First-principles data

Formula; Case; Theory; Remark; Result
dissociative electron attachment to gas-phase CF₃CH=CF₂ forming CF₃CHCF⁻ + F; parent molecule: 1,1,3,3,3-pentafluoropropene; PBE0-D3(BJ)//ωB97X-D3(BJ); not checked against measurements; thermochemical threshold energy at 0 K 3.24 eV
gaseous SiOI; name: iodooxosilicon; r2SCAN-D4//ωB97X-D3(BJ); not checked against measurements; "vertical ionization energy 9.52 eV; vertical electron affinity 2.49 eV; adiabatic electron affinity 3.11 eV; anion vertical detachment energy 3.40 eV"